Relaxed structures from a DFT study of the etch step (*O)SiF3 + CHF3(g) → *OCHF2 + SiF4(g) (CHF3 breaking the last Si-O back bond; once the site has reacted with 2 HF) on amorphous SiO2 with 4.1 OH per nm²

They can include metastable forms, forms that only their symmetry keeps from distorting, and reference structures, such as a clean host or a free molecule. Many lattices were held, and may come from another functional. Learned potentials proposed many of the starting structures, and made any amorphous part.

A slab (1 C, 6 F, 14 H, 59 O and 29 Si atoms), relaxed in r2SCAN+rVV10 with the first 34 atoms held:
109
Lattice="12.0481 0 0 -0.1842 12.0409 0 0 0 27.5" pbc="T T F"
H 6.495 8.504 6
H 1.397 2.37 6.221
H 5.891 4.253 6.189
H 11.44 11.547 6.235
O 0.269 11.591 6.618
O 0.771 2.226 6.933
O 8.161 3.645 7.092
H 10.633 4.226 7.212
Si 6.606 3.958 7.436
Si 6.571 8.685 7.449
Si 0.771 0.764 7.654
O 7.192 10.182 7.743
H 2.94 4.14 7.884
Si 9.444 3.98 8.027
O 5.941 2.668 8.148
O 7.549 7.546 8.092
O 5.076 8.57 8.086
O 2.237 0.405 8.21
O 6.488 5.182 8.481
O 9.145 0.083 8.704
O 11.695 0.874 8.784
O 9.067 5.368 8.81
O 3.884 10.753 8.875
O 9.703 2.679 8.951
Si 7.654 6.183 8.968
Si 7.948 10.878 9
Si 3.326 0.06 9.347
Si 10.2 1.178 9.301
Si 4.285 9.267 9.312
O 8.806 9.659 9.647
O 2.968 8.441 9.835
O 6.863 11.426 10.101
O 5.329 9.28 10.562
O 2.308 11.819 10.685
Si 2.946 4.274 9.349
O 2.963 5.871 9.503
Si 5.342 2.521 9.645
O 4.479 1.152 9.659
O 4.315 3.709 10
O 1.715 3.583 10.181
O 7.33 6.463 10.527
Si 2.856 7.026 10.598
O 6.578 2.673 10.674
O 10.268 1.056 10.907
Si 9.254 9.519 11.204
O 1.443 6.8 11.361
O 10.798 9.882 11.432
O 4.156 7.044 11.584
Si 1.274 3.261 11.72
Si 7.143 11.53 11.714
O 11.708 3.104 11.774
O 8.994 8.031 11.757
O 9.029 3.165 11.9
Si 4.978 8.421 11.923
Si 10.367 2.228 12.027
Si 7.518 2.538 11.985
Si 7.675 7.123 11.951
Si 2.033 0.273 12.144
O 7.785 0.963 12.134
O 8.364 10.543 12.064
O 2.008 1.902 12.249
O 0.337 11.782 12.259
O 6.417 7.992 12.526
O 1.684 4.53 12.673
Si 11.629 10.43 12.696
O 5.947 11.181 12.746
Si 1.207 6.085 12.803
O 4.013 9.248 12.909
O 8.007 6.014 13.075
O 0.592 9.24 13.099
O 6.73 3.087 13.286
O 2.765 11.605 13.272
O 11.725 6.136 13.365
O 10.425 1.551 13.492
O 2.026 7.056 13.839
H 7.236 3.623 13.927
O 10.699 10.936 13.943
Si 3.431 10.31 13.995
Si 1.284 8.438 14.336
H 6.556 1.433 14.399
Si 6.11 11.231 14.402
Si 10.923 0.41 14.526
Si 8.287 6.151 14.663
O 6.748 0.641 14.924
Si 11.329 6.546 14.914
O 2.372 9.476 14.924
O 7.227 10.198 14.943
O 4.63 10.813 14.937
O 0.399 0.685 15.021
O 9.732 6.783 14.972
H 7.07 9.245 14.956
O 8.14 4.594 15.143
H 0.662 1.57 15.286
O 0.08 7.921 15.302
H 6.309 6.918 15.381
O 7.239 7.162 15.397
O 9.909 0.498 15.809
O 11.807 5.424 15.968
H 8.085 4.337 16.069
H 11.326 4.596 16.063
F 10.665 2.857 16.534
H 8.93 10.132 16.579
Si 9.699 1.638 16.898
F 8.266 2.276 16.924
C 8.538 10.214 17.591
F 7.863 11.376 17.737
F 7.691 9.215 17.864
F 10.085 1.194 18.341
F 9.521 10.195 18.502

A slab (1 C, 6 F, 14 H, 59 O and 29 Si atoms), relaxed in r2SCAN+rVV10 with the first 34 atoms held:
109
Lattice="12.0481 0 0 -0.1842 12.0409 0 0 0 27.5" pbc="T T F"
H 6.495 8.504 6
H 1.397 2.37 6.221
H 5.891 4.253 6.189
H 11.44 11.547 6.235
O 0.269 11.591 6.618
O 0.771 2.226 6.933
O 8.161 3.645 7.092
H 10.633 4.226 7.212
Si 6.606 3.958 7.436
Si 6.571 8.685 7.449
Si 0.771 0.764 7.654
O 7.192 10.182 7.743
H 2.94 4.14 7.884
Si 9.444 3.98 8.027
O 5.941 2.668 8.148
O 7.549 7.546 8.092
O 5.076 8.57 8.086
O 2.237 0.405 8.21
O 6.488 5.182 8.481
O 9.145 0.083 8.704
O 11.695 0.874 8.784
O 9.067 5.368 8.81
O 3.884 10.753 8.875
O 9.703 2.679 8.951
Si 7.654 6.183 8.968
Si 7.948 10.878 9
Si 3.326 0.06 9.347
Si 10.2 1.178 9.301
Si 4.285 9.267 9.312
O 8.806 9.659 9.647
O 2.968 8.441 9.835
O 6.863 11.426 10.101
O 5.329 9.28 10.562
O 2.308 11.819 10.685
Si 2.934 4.275 9.348
O 2.962 5.872 9.495
Si 5.337 2.525 9.646
O 4.481 1.151 9.657
O 4.3 3.705 9.997
O 1.696 3.592 10.179
O 7.334 6.463 10.527
Si 2.859 7.025 10.593
O 6.561 2.693 10.689
O 10.264 1.052 10.903
Si 9.248 9.523 11.211
O 1.444 6.804 11.352
O 10.783 9.905 11.475
O 4.159 7.042 11.578
Si 1.274 3.263 11.723
Si 7.136 11.532 11.71
O 11.71 3.08 11.803
O 8.991 8.033 11.758
O 9.023 3.163 11.894
Si 4.98 8.417 11.922
Si 10.353 2.222 12.022
Si 7.507 2.544 11.994
Si 7.675 7.117 11.956
Si 2.045 0.283 12.145
O 7.766 0.966 12.124
O 8.361 10.552 12.071
O 2.032 1.91 12.234
O 0.342 11.801 12.268
O 6.419 7.993 12.521
O 1.681 4.537 12.668
Si 11.642 10.447 12.72
O 5.94 11.163 12.735
Si 1.206 6.094 12.794
O 4.017 9.242 12.915
O 7.998 6.007 13.078
O 0.596 9.251 13.111
O 6.749 3.075 13.319
O 11.721 6.158 13.339
O 2.771 11.601 13.268
O 10.367 1.494 13.466
O 2.029 7.062 13.83
H 7.269 3.595 13.964
Si 3.434 10.308 13.996
O 10.777 10.994 14.013
Si 1.288 8.435 14.344
H 6.674 1.334 14.432
Si 6.127 11.156 14.386
Si 11.062 0.502 14.505
Si 8.304 6.128 14.667
O 6.891 0.522 14.915
O 0.542 0.802 14.916
Si 11.324 6.547 14.896
O 9.732 6.816 14.943
H 7.009 9.102 14.926
O 2.377 9.477 14.929
O 7.193 10.051 14.884
O 4.634 10.821 14.935
O 8.189 4.58 15.154
O 0.082 7.916 15.304
H 0.761 1.578 15.441
O 7.229 7.121 15.396
H 6.337 6.781 15.516
H 9.128 10.727 15.579
F 10.806 2.761 15.673
H 11.468 4.487 15.796
O 11.783 5.393 15.92
O 10.145 0.553 15.992
H 8.536 4.247 15.996
C 9.364 11.324 16.456
Si 10.417 2.028 17.133
F 8.277 11.604 17.144
F 10.262 10.727 17.236
F 9.274 3.143 17.351
F 11.913 2.249 17.637
F 9.961 1.12 18.358

A slab (1 C, 6 F, 14 H, 59 O and 29 Si atoms), relaxed in r2SCAN+rVV10 with the first 34 atoms held:
109
Lattice="12.0481 0 0 -0.1842 12.0409 0 0 0 27.5" pbc="T T F"
H 6.495 8.504 6
H 1.397 2.37 6.221
H 5.891 4.253 6.189
H 11.44 11.547 6.235
O 0.269 11.591 6.618
O 0.771 2.226 6.933
O 8.161 3.645 7.092
H 10.633 4.226 7.212
Si 6.606 3.958 7.436
Si 6.571 8.685 7.449
Si 0.771 0.764 7.654
O 7.192 10.182 7.743
H 2.94 4.14 7.884
Si 9.444 3.98 8.027
O 5.941 2.668 8.148
O 7.549 7.546 8.092
O 5.076 8.57 8.086
O 2.237 0.405 8.21
O 6.488 5.182 8.481
O 9.145 0.083 8.704
O 11.695 0.874 8.784
O 9.067 5.368 8.81
O 3.884 10.753 8.875
O 9.703 2.679 8.951
Si 7.654 6.183 8.968
Si 7.948 10.878 9
Si 3.326 0.06 9.347
Si 10.2 1.178 9.301
Si 4.285 9.267 9.312
O 8.806 9.659 9.647
O 2.968 8.441 9.835
O 6.863 11.426 10.101
O 5.329 9.28 10.562
O 2.308 11.819 10.685
Si 2.94 4.27 9.351
O 2.972 5.869 9.491
Si 5.344 2.52 9.646
O 4.484 1.148 9.658
O 4.309 3.702 10.001
O 1.703 3.591 10.186
O 7.343 6.467 10.53
Si 2.862 7.021 10.589
O 6.588 2.68 10.667
O 10.257 1.045 10.906
Si 9.266 9.533 11.199
O 1.447 6.795 11.346
O 10.817 9.892 11.387
O 4.163 7.037 11.574
Si 1.277 3.254 11.729
Si 7.142 11.534 11.716
O 11.716 3.059 11.807
O 9.001 8.049 11.764
O 9.041 3.151 11.924
Si 7.684 7.135 11.949
Si 4.977 8.416 11.917
Si 7.519 2.548 11.986
Si 2.049 0.285 12.146
O 7.759 0.97 12.15
Si 10.367 2.192 12.05
O 8.378 10.561 12.06
O 2.047 1.91 12.236
O 0.349 11.803 12.27
O 6.417 7.995 12.523
O 1.675 4.533 12.671
Si 11.658 10.422 12.653
O 5.946 11.176 12.747
Si 1.201 6.087 12.788
O 4.003 9.236 12.901
O 0.644 9.241 13.024
O 8.016 6.04 13.089
O 6.713 3.122 13.268
O 11.71 6.158 13.326
O 2.781 11.61 13.272
O 10.396 1.478 13.498
O 2.018 7.056 13.829
H 7.176 3.682 13.916
O 10.72 10.87 13.907
Si 3.435 10.304 13.985
H 6.469 1.521 14.342
Si 1.282 8.448 14.297
Si 6.084 11.297 14.404
Si 10.895 0.345 14.525
Si 8.252 6.244 14.678
O 6.575 0.744 14.91
Si 11.342 6.563 14.883
O 2.357 9.489 14.911
O 4.634 10.776 14.939
O 0.318 0.793 15.046
O 9.742 6.742 14.998
H 7.194 9.393 14.966
O 7.263 10.357 14.983
H 6.333 7.25 15.2
O 0.047 7.972 15.243
O 7.911 4.754 15.269
O 7.278 7.384 15.329
O 9.829 0.308 15.78
H 11.625 4.551 15.821
H 0.63 0.384 15.86
O 11.912 5.464 15.917
F 10.411 3.062 16.005
H 9.303 10.348 16.136
H 7.561 4.688 16.163
C 9.585 11.279 16.624
F 8.104 2.375 16.967
F 10.822 11.105 17.216
Si 9.536 2.884 17.3
F 8.72 11.569 17.61
F 9.371 4.313 17.93
F 10.287 1.969 18.309

A slab (1 C, 6 F, 14 H, 59 O and 29 Si atoms), relaxed in r2SCAN+rVV10 with the first 34 atoms held:
109
Lattice="12.0481 0 0 -0.1842 12.0409 0 0 0 27.5" pbc="T T F"
H 6.495 8.504 6
H 1.397 2.37 6.221
H 5.891 4.253 6.189
H 11.44 11.547 6.235
O 0.269 11.591 6.618
O 0.771 2.226 6.933
O 8.161 3.645 7.092
H 10.633 4.226 7.212
Si 6.606 3.958 7.436
Si 6.571 8.685 7.449
Si 0.771 0.764 7.654
O 7.192 10.182 7.743
H 2.94 4.14 7.884
Si 9.444 3.98 8.027
O 5.941 2.668 8.148
O 7.549 7.546 8.092
O 5.076 8.57 8.086
O 2.237 0.405 8.21
O 6.488 5.182 8.481
O 9.145 0.083 8.704
O 11.695 0.874 8.784
O 9.067 5.368 8.81
O 3.884 10.753 8.875
O 9.703 2.679 8.951
Si 7.654 6.183 8.968
Si 7.948 10.878 9
Si 3.326 0.06 9.347
Si 10.2 1.178 9.301
Si 4.285 9.267 9.312
O 8.806 9.659 9.647
O 2.968 8.441 9.835
O 6.863 11.426 10.101
O 5.329 9.28 10.562
O 2.308 11.819 10.685
Si 2.944 4.266 9.351
O 2.971 5.865 9.493
O 4.484 1.148 9.661
Si 5.348 2.52 9.65
O 4.315 3.703 10.002
O 1.712 3.572 10.182
O 7.35 6.474 10.527
Si 2.872 7.02 10.589
O 6.587 2.677 10.683
O 10.268 1.039 10.905
Si 9.276 9.532 11.195
O 1.459 6.791 11.352
O 10.826 9.91 11.38
O 4.177 7.035 11.567
Si 1.293 3.241 11.729
Si 7.149 11.532 11.709
O 11.731 3.047 11.814
O 9.022 8.048 11.754
O 9.054 3.142 11.918
Si 7.694 7.142 11.948
Si 4.992 8.411 11.919
Si 7.53 2.545 11.996
O 7.772 0.963 12.148
Si 10.379 2.186 12.051
O 8.386 10.56 12.063
Si 2.065 0.273 12.154
O 2.058 1.896 12.245
O 0.368 11.79 12.337
O 6.444 8.028 12.502
O 1.715 4.518 12.659
Si 11.654 10.41 12.666
O 5.953 11.177 12.745
Si 1.232 6.065 12.787
O 4.009 9.234 12.895
O 0.62 9.215 13.046
O 8.017 6.057 13.084
O 6.755 3.086 13.309
O 11.744 6.111 13.331
O 2.807 11.605 13.277
O 10.408 1.455 13.493
O 2.043 7.041 13.825
H 7.217 3.682 13.934
O 10.674 10.829 13.905
Si 3.449 10.29 13.987
Si 1.303 8.425 14.297
H 6.54 1.495 14.364
Si 6.092 11.264 14.393
Si 10.738 0.287 14.549
Si 8.251 6.253 14.681
O 6.664 0.7 14.912
Si 11.333 6.533 14.859
O 9.754 6.825 14.937
O 2.363 9.481 14.908
O 4.651 10.768 14.94
O 7.199 10.202 14.952
H 8.069 10.6 15.097
O 8.041 4.72 15.182
H 7.188 8.194 15.223
O 0.03 0.739 15.332
O 0.084 7.922 15.256
O 7.209 7.24 15.403
O 9.478 0.13 15.589
O 11.77 5.322 15.839
H 10.044 9.108 16.007
H 0.299 0.223 16.098
H 8.217 4.409 16.072
F 8.498 2.358 16.602
H -0.061 5.527 16.751
Si 8.907 0.866 16.895
C 10.282 9.351 17.043
F 11.321 10.212 17.098
F 7.691 0.103 17.503
F 10.614 8.253 17.731
F 9.242 9.931 17.661
F 10.035 0.936 17.987

A slab (1 C, 6 F, 14 H, 59 O and 29 Si atoms), relaxed in r2SCAN+rVV10 with the first 34 atoms held:
109
Lattice="12.0481 0 0 -0.1842 12.0409 0 0 0 27.5" pbc="T T F"
H 6.495 8.504 6
H 1.397 2.37 6.221
H 5.891 4.253 6.189
H 11.44 11.547 6.235
O 0.269 11.591 6.618
O 0.771 2.226 6.933
O 8.161 3.645 7.092
H 10.633 4.226 7.212
Si 6.606 3.958 7.436
Si 6.571 8.685 7.449
Si 0.771 0.764 7.654
O 7.192 10.182 7.743
H 2.94 4.14 7.884
Si 9.444 3.98 8.027
O 5.941 2.668 8.148
O 7.549 7.546 8.092
O 5.076 8.57 8.086
O 2.237 0.405 8.21
O 6.488 5.182 8.481
O 9.145 0.083 8.704
O 11.695 0.874 8.784
O 9.067 5.368 8.81
O 3.884 10.753 8.875
O 9.703 2.679 8.951
Si 7.654 6.183 8.968
Si 7.948 10.878 9
Si 3.326 0.06 9.347
Si 10.2 1.178 9.301
Si 4.285 9.267 9.312
O 8.806 9.659 9.647
O 2.968 8.441 9.835
O 6.863 11.426 10.101
O 5.329 9.28 10.562
O 2.308 11.819 10.685
Si 2.946 4.266 9.349
O 2.969 5.864 9.492
Si 5.347 2.52 9.649
O 4.482 1.15 9.66
O 4.315 3.705 10.001
O 1.714 3.565 10.178
O 7.347 6.472 10.526
Si 2.872 7.02 10.589
O 6.584 2.676 10.681
O 10.269 1.044 10.906
Si 9.271 9.531 11.197
O 1.458 6.785 11.349
O 10.819 9.909 11.397
O 4.176 7.035 11.567
Si 1.293 3.237 11.723
Si 7.147 11.533 11.71
O 11.73 3.054 11.812
O 9.018 8.046 11.753
O 9.046 3.153 11.904
Si 7.691 7.141 11.948
Si 4.989 8.412 11.92
Si 10.371 2.198 12.044
Si 7.527 2.547 11.993
O 7.774 0.965 12.145
O 8.38 10.558 12.064
Si 2.061 0.264 12.156
O 2.046 1.89 12.253
O 0.364 11.783 12.33
O 6.441 8.026 12.504
O 1.721 4.511 12.657
Si 11.646 10.412 12.683
O 5.95 11.183 12.746
Si 1.236 6.06 12.785
O 4.007 9.236 12.894
O 8.014 6.054 13.083
O 0.597 9.208 13.074
O 6.751 3.085 13.305
O 11.749 6.086 13.335
O 2.8 11.599 13.28
O 10.391 1.486 13.497
O 2.042 7.037 13.823
H 7.209 3.684 13.931
O 10.673 10.856 13.919
Si 3.443 10.284 13.994
Si 1.297 8.414 14.314
H 6.537 1.498 14.361
Si 6.087 11.268 14.395
Si 10.749 0.313 14.549
Si 8.248 6.245 14.68
O 6.655 0.705 14.913
Si 11.337 6.501 14.864
O 9.759 6.789 14.941
O 2.366 9.465 14.912
O 7.202 10.211 14.95
O 4.649 10.768 14.94
H 8.06 10.616 15.136
O 8.018 4.713 15.176
H 7.199 8.197 15.231
O 0.09 0.64 15.309
O 0.088 7.884 15.273
O 7.218 7.242 15.405
H 0.332 1.553 15.48
O 9.503 0.189 15.605
O 11.774 5.274 15.834
H 9.984 9.051 15.964
H 8.135 4.412 16.08
F 8.458 2.383 16.614
H 11.923 5.472 16.762
Si 8.91 0.902 16.912
C 10.185 9.29 17.009
F 11.215 10.137 17.117
F 7.708 0.108 17.507
F 9.113 9.866 17.583
F 10.474 8.177 17.703
F 10.024 1.02 18.01

A slab (1 C, 6 F, 14 H, 59 O and 29 Si atoms), relaxed in r2SCAN+rVV10 with the first 34 atoms held:
109
Lattice="12.0481 0 0 -0.1842 12.0409 0 0 0 27.5" pbc="T T F"
H 6.495 8.504 6
H 1.397 2.37 6.221
H 5.891 4.253 6.189
H 11.44 11.547 6.235
O 0.269 11.591 6.618
O 0.771 2.226 6.933
O 8.161 3.645 7.092
H 10.633 4.226 7.212
Si 6.606 3.958 7.436
Si 6.571 8.685 7.449
Si 0.771 0.764 7.654
O 7.192 10.182 7.743
H 2.94 4.14 7.884
Si 9.444 3.98 8.027
O 5.941 2.668 8.148
O 7.549 7.546 8.092
O 5.076 8.57 8.086
O 2.237 0.405 8.21
O 6.488 5.182 8.481
O 9.145 0.083 8.704
O 11.695 0.874 8.784
O 9.067 5.368 8.81
O 3.884 10.753 8.875
O 9.703 2.679 8.951
Si 7.654 6.183 8.968
Si 7.948 10.878 9
Si 3.326 0.06 9.347
Si 10.2 1.178 9.301
Si 4.285 9.267 9.312
O 8.806 9.659 9.647
O 2.968 8.441 9.835
O 6.863 11.426 10.101
O 5.329 9.28 10.562
O 2.308 11.819 10.685
Si 2.951 4.271 9.349
O 2.968 5.868 9.496
Si 5.348 2.52 9.65
O 4.48 1.151 9.659
O 4.322 3.71 10
O 1.722 3.57 10.177
O 7.338 6.469 10.525
Si 2.866 7.022 10.593
O 6.58 2.666 10.688
O 10.271 1.05 10.906
Si 9.267 9.519 11.198
O 1.455 6.791 11.357
O 10.813 9.897 11.394
O 4.17 7.038 11.572
Si 1.288 3.249 11.719
Si 7.149 11.529 11.71
O 11.723 3.083 11.781
O 9.011 8.032 11.751
O 9.04 3.157 11.898
Si 7.681 7.131 11.948
Si 4.985 8.415 11.921
Si 10.376 2.217 12.032
Si 7.528 2.537 11.998
O 7.789 0.956 12.144
O 8.369 10.539 12.069
Si 2.052 0.268 12.152
O 2.029 1.895 12.251
O 0.359 11.78 12.312
O 6.435 8.023 12.507
O 1.713 4.52 12.66
Si 11.634 10.416 12.68
O 5.952 11.183 12.747
Si 1.229 6.07 12.797
O 4.005 9.243 12.894
O 7.99 6.038 13.083
O 0.586 9.217 13.082
O 6.754 3.057 13.319
O 2.793 11.606 13.278
O 11.747 6.099 13.356
O 10.428 1.522 13.488
O 2.035 7.05 13.832
H 7.209 3.66 13.942
O 10.651 10.882 13.895
Si 3.435 10.291 13.991
Si 1.283 8.425 14.324
H 6.58 1.453 14.4
Si 6.093 11.233 14.396
Si 10.763 0.336 14.533
Si 8.242 6.224 14.678
O 6.702 0.65 14.936
Si 11.318 6.535 14.878
O 9.737 6.799 14.918
O 2.36 9.475 14.914
O 7.157 10.121 14.945
O 4.641 10.771 14.941
H 8.084 10.392 14.975
O 8.039 4.689 15.182
H 7.128 8.143 15.152
O 0.123 0.612 15.284
O 0.082 7.904 15.292
O 7.198 7.208 15.414
H 0.362 1.51 15.527
O 9.52 0.27 15.582
O 11.742 5.314 15.866
H 8.163 4.39 16.085
F 9.588 9.474 16.54
F 8.267 2.283 16.737
H 11.875 5.53 16.793
Si 8.89 0.846 16.923
H 8.008 8.688 17.499
F 7.632 11.909 17.503
C 9.078 8.863 17.625
F 9.732 7.699 17.791
F 10.011 1.024 18.011
F 9.329 9.633 18.688

A slab (1 C, 2 F, 14 H, 59 O and 28 Si atoms), relaxed in r2SCAN+rVV10 with the first 34 atoms held:
104
Lattice="12.0481 0 0 -0.1842 12.0409 0 0 0 27.5" pbc="T T F"
H 6.495 8.504 6
H 1.397 2.37 6.221
H 5.891 4.253 6.189
H 11.44 11.547 6.235
O 0.269 11.591 6.618
O 0.771 2.226 6.933
O 8.161 3.645 7.092
H 10.633 4.226 7.212
Si 6.606 3.958 7.436
Si 6.571 8.685 7.449
Si 0.771 0.764 7.654
O 7.192 10.182 7.743
H 2.94 4.14 7.884
Si 9.444 3.98 8.027
O 5.941 2.668 8.148
O 7.549 7.546 8.092
O 5.076 8.57 8.086
O 2.237 0.405 8.21
O 6.488 5.182 8.481
O 9.145 0.083 8.704
O 11.695 0.874 8.784
O 9.067 5.368 8.81
O 3.884 10.753 8.875
O 9.703 2.679 8.951
Si 7.654 6.183 8.968
Si 7.948 10.878 9
Si 3.326 0.06 9.347
Si 10.2 1.178 9.301
Si 4.285 9.267 9.312
O 8.806 9.659 9.647
O 2.968 8.441 9.835
O 6.863 11.426 10.101
O 5.329 9.28 10.562
O 2.308 11.819 10.685
Si 2.949 4.272 9.347
O 2.977 5.871 9.487
Si 5.343 2.518 9.645
O 4.481 1.15 9.657
O 4.315 3.706 10
O 1.714 3.589 10.179
O 7.334 6.468 10.527
Si 2.866 7.021 10.585
O 6.583 2.668 10.67
O 10.268 1.051 10.906
Si 9.257 9.526 11.203
O 1.448 6.793 11.339
O 10.8 9.902 11.418
O 4.164 7.036 11.573
Si 1.282 3.255 11.719
Si 7.139 11.533 11.717
O 11.717 3.088 11.78
O 9 8.036 11.758
O 9.037 3.162 11.893
Si 7.679 7.129 11.95
Si 4.979 8.415 11.918
Si 10.371 2.218 12.03
Si 7.524 2.542 11.981
Si 2.044 0.277 12.147
O 7.779 0.964 12.144
O 8.356 10.54 12.066
O 2.035 1.904 12.235
O 0.348 11.792 12.288
O 6.419 7.998 12.526
O 1.693 4.529 12.666
Si 11.626 10.437 12.694
Si 1.214 6.082 12.779
O 5.939 11.189 12.751
O 4.002 9.234 12.901
O 8.005 6.023 13.077
O 0.58 9.234 13.091
O 6.73 3.112 13.271
O 11.728 6.13 13.331
O 2.775 11.602 13.274
O 10.413 1.54 13.491
O 2.025 7.057 13.818
H 7.237 3.622 13.93
O 10.683 10.925 13.93
Si 3.43 10.296 13.988
H 6.475 1.508 14.344
Si 1.276 8.431 14.323
Si 6.077 11.292 14.408
Si 10.852 0.402 14.541
Si 8.297 6.174 14.662
O 6.576 0.736 14.921
Si 11.341 6.526 14.882
O 2.357 9.476 14.917
O 4.626 10.774 14.941
O 9.752 6.783 14.965
H 7.16 9.376 14.955
O 7.246 10.338 14.989
O 0.271 0.838 15.093
O 8.119 4.627 15.162
H 6.336 7.015 15.324
O 0.083 7.9 15.296
O 7.274 7.221 15.382
H 11.759 4.445 15.641
O 9.734 0.452 15.735
H 0.535 0.46 15.937
O 11.807 5.365 15.91
H 8.261 4.378 16.079
H 9.051 10.637 16.457
C 9.469 11.6 16.75
F 10.735 11.382 17.276
F 8.919 0.1 17.738
